DFT results

r2SCAN gives Cu3Si [Pmmn] a 3d-projected electron count per Cu site in the occupied bands of 9.7, a mean energy of the filled copper 3d states measured from the Fermi level of -3.71 eV, a 3p-projected electron count per Si site in the occupied bands of 3.5 and a mean energy of the filled silicon 3p states measured from the Fermi level of -4.56 eV.

r2SCAN gives Ba2PbAmO6 [P-1] a 6d-projected electron count per Am site in the occupied bands of 1.4, a barycentre of the filled part of the Am 6d band referenced to the valence band edge Ev of -3.63 eV, a 5f-projected electron count per Am site in the occupied bands of 5.9, a barycentre of the filled part of the Am 5f band referenced to the valence band edge Ev of -1.40 eV, a 2p-projected electron count per O site in the occupied bands of 4.9 and a barycentre of the filled part of the O 2p band referenced to the valence band edge Ev of -2.92 eV.

r2SCAN predicts that Pd3Pt2Au4 [C2/m] has a 4d-projected electron count per Pd site in the occupied bands of 9.3, a mean energy of the filled palladium 4d states measured from the Fermi level of -2.24 eV, a 5d-projected electron count per Pt site in the occupied bands of 9.1, a mean energy of the filled platinum 5d states measured from the Fermi level of -2.57 eV, a 5d-projected electron count per Au site in the occupied bands of 9.7 and a mean energy of the filled gold 5d states measured from the Fermi level of -4.02 eV.

r2SCAN+rVV10 predicts that C6H12CaO12Zn [C2/c] has a 2p-projected electron count per O site in the occupied bands of 4.9 and a barycentre of the filled part of the O 2p band referenced to the valence band edge Ev of -3.22 eV.

r2SCAN+rVV10 gives PbAc2Si2S8 [Cc] a 3p-projected electron count per Si site in the occupied bands of 2.2, a 3p-projected electron count per S site in the occupied bands of 4.6 and a barycentre of the filled part of the S 3p band referenced to the valence band edge Ev of -2.06 eV.

r2SCAN gives Y2Sn3Sb [I4_1/amd] a 5s-projected electron count per Sb site in the occupied bands of 1.6, a mean energy of the filled antimony 5s states measured from the Fermi level of -9.31 eV, a 5p-projected electron count per Sb site in the occupied bands of 3.4 and a mean energy of the filled antimony 5p states measured from the Fermi level of -2.80 eV.

r2SCAN predicts that Li2AcRhH8 [P-3m1] has a 1s-projected electron count per H site in the occupied bands of 1.2 and a barycentre of the filled part of the H 1s band referenced to the valence band edge Ev of -2.34 eV.

r2SCAN gives SrMg2Zn2 [C2/m] a 3d-projected electron count per Zn site in the occupied bands of 10 and a mean energy of the filled zinc 3d states measured from the Fermi level of -7.44 eV.

r2SCAN+rVV10 predicts that C18H42N4O4 [P-1] has a 2p-projected electron count per C site in the occupied bands of 2.9, a barycentre of the filled part of the C 2p band referenced to the valence band edge Ev of -3.77 eV, a 1s-projected electron count per H site in the occupied bands of 0.7, a barycentre of the filled part of the H 1s band referenced to the valence band edge Ev of -4.43 eV, a 2p-projected electron count per O site in the occupied bands of 4.8 and a barycentre of the filled part of the O 2p band referenced to the valence band edge Ev of -2.81 eV.

r2SCAN predicts that TbAgAs2 [Pnma] has a 5d-projected electron count per Tb site in the occupied bands of 2.1, a 4d-projected electron count per Ag site in the occupied bands of 9.8, a mean energy of the filled silver 4d states measured from the Fermi level of -4.78 eV, a 4s-projected electron count per As site in the occupied bands of 1.6, a mean energy of the filled arsenic 4s states measured from the Fermi level of -10.86 eV and a 4p-projected electron count per As site in the occupied bands of 3.7.

r2SCAN gives La2Rh4IrB4 [Fmmm] a 5d-projected electron count per Ir site in the occupied bands of 7.8, a mean energy of the filled iridium 5d states measured from the Fermi level of -3.89 eV, a 2p-projected electron count per B site in the occupied bands of 2.4 and a mean energy of the filled boron 2p states measured from the Fermi level of -4.38 eV.

r2SCAN+rVV10 gives C5H4ClNO3S [P2_1/c] a 2p-projected electron count per C site in the occupied bands of 2.7, a barycentre of the filled part of the C 2p band referenced to the valence band edge Ev of -5.13 eV, a 1s-projected electron count per H site in the occupied bands of 0.6, a barycentre of the filled part of the H 1s band referenced to the valence band edge Ev of -6.36 eV, a 2p-projected electron count per O site in the occupied bands of 4.9 and a barycentre of the filled part of the O 2p band referenced to the valence band edge Ev of -2.34 eV.